DFT results

Formula, Symmetry, System, Method, Remark, Result
monoclinic Hf3Cu6Ga5, #12, "neutral Hf vacancy (VHf) (17-fold site), 28-atom supercell, referenced to the pure elements", HSE06, doubtful: it includes the strain energy of another functional's geometry, formation energy 3.1 eV
tetragonal MnCoGa (100), #107, 4.4 Å thick film, MACE-MPA-0 (machine-learned potential), -, surface energy 1.9 J/m²
trigonal Zr2TiPt9, #164, -, PBEsol, -, density of states within about 0.4 eV of the Fermi level 0.463 states/eV per atom; energy of mixing from TiPt3 and ZrPt3 in the Pm-3m structure 8.402 meV/atom
monoclinic La4RhIn (001), #15, 11.2 Å thick film, PBEsol, -, surface energy 0.9 J/m²
tetragonal AgAl4, #139, "Li dopant on an Ag site (LiAg), substituted fraction x = 1/5", r2SCAN, doubtful, density of states within about 0.4 eV of the Fermi level 0.314 states/eV per atom
L10 AuCu, P4/mmm, "Sb substituting for Au, 1 in 16", PBEsol+D3, -, density of states within about 0.4 eV of the Fermi level 0.268 states/eV per atom
IrGa4Al, I4/mcm, -, HSE06, -, volume 17 Å³ per atom
hexagonal TiNbCN, #187, "neutral Nb vacancy (VNb) (next to 4 C and 1 N), 36-atom supercell, referenced to the pure elements", HSE06, doubtful: it includes the strain energy of another functional's geometry, formation energy 4.4 eV
monoclinic IrGeSe, #4, -, r2SCAN, -, shortest distance between two atoms 2.395 Å
FeNi5, P4/mmm, -, PET-OMat-S (machine-learned potential), -, shear modulus (Hill average) 88.71 GPa; Young's modulus (Hill average) 229.3 GPa; elastic constant C11 339.3 GPa; elastic constant C12 64.19 GPa; elastic constant C13 146.3 GPa; elastic constant C33 265.6 GPa
orthorhombic CaPdBi (100), #62, 11.1 Å thick film, HSE06, "doubtful: the cells may differ in a second way, such as a distortion that only some of them made, so their differences needn't come from the stated change", work function 3.9 eV
monoclinic Cs2BaCd2O4 (010), #12, 4.0 Å thick film, SCAN+rVV10, -, ionization potential 3.2 eV
BeHg3S4, P-43m, -, PBEsol, -, bulk modulus 68 GPa
WO3, Pbcm, "N substituting for O (site 1 of 3), 1 in 24", PBEsol, -, calculated gap between filled and empty levels 0.036 eV
Fe6Co2Pd3Ni, P4mm, "Cu substituting for Co (site 2 of 2), 25% Cu", PBEsol, -, lattice constant a 2.630 Å; lattice constant c 20.97 Å; mean distance from the doped site to its 13 nearest neighbours 2.576 Å; change in volume per atom -0.164 %
orthorhombic GaAl2PSb2 (100), #44, 8.4 Å thick film, PET-OMAD-S+D3(BJ) (machine-learned potential), -, surface energy 0.9 J/m²